Calculated properties

We ran PBEsol+DMFT on orthorhombic ZrW₂MoS₈ in Pmm2, No. 25 and found that its largest long-lived d-shell local moment in the paramagnetic state is 0.000 μB, its largest instantaneous d-electron local moment is 1.737 μB and its mass enhancement m*/m is 1.008. When Bi_Mn in cubic MnCo₂Al in Fm3̄m, No. 225 (1 in every 8 substituted) is calculated with PBEsol+DMFT, the largest long-lived d-shell local moment in the paramagnetic state is 3.345 μB and the largest instantaneous d-electron local moment is 3.545 μB. When hexagonal ZrMn₆AlSn₅ in P6̄m2, No. 187 is calculated with PBEsol+DMFT, the largest long-lived d-shell local moment in the paramagnetic state is 2.222 μB and the largest instantaneous d-electron local moment is 2.796 μB. We ran PBEsol+DMFT on Fe3Pt2Ni in C2/m and found that its largest long-lived d-shell local moment in the paramagnetic state is 2.581 μB and its largest instantaneous d-electron local moment is 2.803 μB.